Calculations on neutral Ba on the Y site in tetragonal BaYMn$_4$P$_4$ (space group P4/mmm, tetragonal) (40-site supercell) with DFT (r2SCAN) yield a mean outward shift of the defect site's first shell of neighbours of 0.111 Å and a largest shift of a host atom of 0.177 Å.